Computed values

GaTiSb (space group P4/nmm, No. 129) | HSE06 | calculated E<sub>gap</sub> 0.00 eV
MnBa<sub>2</sub>TeO<sub>6</sub> (space group Fm-3m, No. 225), biaxially strained by -0.75% in the (001) plane | HSE06 (remark: not the ground state) | calculated E<sub>gap</sub> 2.21 eV